First-principles data

[rev-vdW-DF2] elementary step CHOH* + * → COH* + H* on CoSi2(111) with Si termination (remark: this method missed its lab check): activation energy (E_a) relative to the adsorbed reactant state = 1.18 eV
[DFT-LDA] Sr-doped monoclinic Hf0.5Zr0.5O2 (P21/c) with Sr on 6.25% of cation sites and charge-compensating vacancies on 3.12% of O sites, cell and ions relaxed to zero stress, single Hf15Zr15Sr2O62 SQS cell (remark: not checked against measurements): relative energy with respect to the ferroelectric Pca2_1 phase = -18.1 meV per formula unit
[HISS] 4H-SiC, Ag_i center, N↑ − N↓ equivalent to 1 μB at q = 0 and 0 μB at q = -1, higher-lying local minimum at q = -1 (remark: one charge is never the lowest (negative U); this method missed its lab check): acceptor ionization energy (-1/0) = 2.96 eV, trap depth E_c − E_t (-1/0) = 0.72 eV
[r2SCAN ΔSCF on HSE06 geometries] HfO2 with an interfacial layer of SiO2 on Si0.5Ge0.5(001) strained to match silicon, mean line of the regular Si atoms inside the amorphous SiO2 on the channel's lower face in a stack (remark: one small model of the interface; the alloy is an ordered stand-in; the frozen core made Si's shifts 12% too large in test molecules; includes this model's interface dipole): core-level shift (CLS) of Si 2p from its mean binding energy at interior sites of the Si0.5Ge0.5 = 3.96 eV
[PBEsol (partly with r2SCAN force constants) + T-matrix and Boltzmann transport] wurtzite GaN [P63mc, hexagonal], vacancy on N's site, q = +3, defect density 1×10²⁰ cm⁻³, without phonon-carrier scattering (remark: the same calculation in r2SCAN missed its lab check on dopants that give free carriers; the defect's scattering is probably a little low; a lower structure may have been missed; this charge state may not be the stable one): ⟨τ_ph-def⁻¹⟩ at 1 THz = 0.28 ns⁻¹, ⟨τ_ph-def⁻¹⟩ at 1.5 THz = 1.5 ns⁻¹, ⟨τ_ph-def⁻¹⟩ at 2 THz = 5.7 ns⁻¹, ⟨τ_ph-def⁻¹⟩ at 3 THz = 78 ns⁻¹, ⟨τ_ph-def⁻¹⟩ at 4 THz = 120 ns⁻¹, ⟨τ_ph-def⁻¹⟩ at 6 THz = 74 ns⁻¹
[PBE0-D3(BJ)/SMD//B3LYP-D4] breaking of the silicon-silicon bond in Si(SiH3)2F-SiH3 (a molecular model of silicon) by HF under aqueous conditions, 3 additional explicit water molecules, 1 M etchant, associative mechanism (remark: this method missed its lab check; the vibrations don't confirm a saddle): relative Gibbs free energy of transition state 2 at 25 °C (Si–Si bond cleavage and H transfer, separated reactants taken as zero) = 95.5 kJ/mol
[r2SCAN+rVV10//rev-vdW-DF2] the reaction CHOH* → CH* + OH* on Si/Ti-terminated Ti5Si3(0001) (remark: the same calculation in rev-vdW-DF2 missed its lab check; run without spin, with rev-vdW-DF2's change with spin added; the program warned about an electronic state): activation energy (E_a) relative to the adsorbed reactant state = 0.13 eV
[r2SCAN+rVV10] Pt(111) surface carrying 1.2 adsorbed bromine atoms per nm², with no termination before adsorption, cell area 0.80 nm² (remark: r2SCAN+rVV10's magnetism here may be an artefact; this method missed its lab check on level shifts): vacuum level relative to the Fermi level = 5.45 eV, ΔWF vs. unmodified surface = -0.35 eV
[DFT-LDA] titanium-doped HfO2 in the polar Pca2_1 phase, Ti on 6.25% of cation sites, coherent with the (001) plane of the polar phase at -3% biaxial strain, in its own most stable orientation, one SQS supercell (Hf30Ti2O64) (remark: not checked against measurements): total energy relative to the ferroelectric orthorhombic (Pca2_1) film = -65.4 meV per formula unit
[RPBE on r2SCAN+rVV10 geometries] short-circuited metal-ferroelectric-metal capacitor of P4mm BaTiO3(001) with RuO2-terminated SrRuO3(001) as the metal, 17 cation planes thick, ending in BaO, cubic perovskite SrRuO3 strained to fit the film, abrupt single-domain model, with Pb in place of all the outermost cations at its top interface, polarized away from the top interface (remark: the same calculation in HSE06 missed its lab check; a band edge is near the Fermi level in r2SCAN+rVV10, so carriers may spill into the film): n-type Schottky barrier with polarisation pointing away from the interface = 0.74 eV, electron injection barrier at the electrode to which the polarization points = 0.09 eV, hole SBH at the interface on the tail side of the polarization vector = 1.16 eV, depth of the valence-band maximum below the electrode Fermi level (P toward the interface) = 1.80 eV
[LC-ωPBE-D3(BJ)/SMD//B3LYP-D4] Ge-O bond-breaking step in wet etching of GeO2 (modeled by the GeCl(OH)2-OGeH3 cluster) by liquid water, associative mechanism, in pure water, 3 extra water molecules treated explicitly (remark: this method missed its lab check; the change with temperature is unreliable): log10 of the per-bond transition state theory rate in s⁻¹ at 80 °C in pure H2O = 6.7, log10 of the per-bond transition state theory rate in s⁻¹ at 160 °C in pure H2O = 6.3
[r²SCAN] wurtzite InN [P63mc, hexagonal], Mo_In center: Bader charge on Mo for defect charge state q = +3 = 2.27 e
[r2SCAN+rVV10] erbium-doped wurtzite GaN (41.7% of cation sites), unstressed single-domain crystal, disorder represented by a single Ga28Er20N48 quasirandom cell: clamped-ion piezoelectric coefficient e33 = -0.78 C m⁻², e33, ionic part = 2.72 C m⁻², clamped-ion C33 = 322 GPa
[ωB97M-V//ωB97X-D3(BJ)] the gas-phase dissociation GaCl2(OH2)⁻ (in loosely held pieces) → GaCl(OH2)⁻ (as loosely held pieces) + Cl (remark: not checked against measurements): dissociation energy D_0 = 4.99 eV
[LDA + Kubo-Greenwood on PBEsol geometries] TiSi2 [Fddd, orthorhombic], randomly placed interstitial O atoms, c = 6.2/100 per lattice site, no phonons, direction-averaged (remark: not checked against measurements; the interstitials may not be on their most stable site; another site could change it twofold or more): residual resistivity ρ_0 = 137 micro-ohm cm, ratio of residual resistivity ρ_0 to defect content = 22 μΩ cm per % of sites
[RPBE//rev-vdW-DF2] elementary step CH2C(CH2)N* + * → CH2C(CH)N* + H* on TaSi2(10-12) with Si termination (remark: not checked against measurements): energy of reaction with all species adsorbed separately = 0.31 eV